Computed values

AuYSSe in Cmm2 by GW (G0W0 from PBEsol) → theoretical E_gap 0.89 eV
Zn3Mg2S4Se in R3m, at the lattice parameters of Mg2Cd3S4Se by N12-SX → theoretical E_gap 2.42 eV
LiNCO in R-3 by r²SCAN → theoretical E_gap 5.48 eV
Ta2Nb3WC4 in Pm by r²SCAN → theoretical E_gap 0.00 eV